Calculated properties

formula & symmetry & case & theory & remark & result \\
\hline
rhombohedral GeSi6C & R3m & ε_[1-100] = +2.4%, uniaxial & PET-OMat-S (machine-learned potential) & without LO-TO splitting & highest optical phonon frequency at Γ 728 cm-1 \\
AgZnAsO4 & I-4 & - & r2SCAN+D3(BJ)-ATM & - & minimum optical phonon frequency ω_min at the Γ point (imaginary modes negative) 58.51 cm-1; mean clamped-ion dielectric constant 3.490; long-wavelength refractive index n∞ averaged over polarisation directions 1.868; extraordinary minus ordinary refractive index -0.062 \\
CsRbPbZn2S4 & Cm & - & PBEsol & - & mean clamped-ion dielectric constant 5.724; long-wavelength refractive index n∞ averaged over polarisation directions 2.392 \\
tetragonal LaAg2Ga2 & I4/mmm & - & LDA & - & DOS within ~0.2 eV of EF 0.546 states/eV per atom \\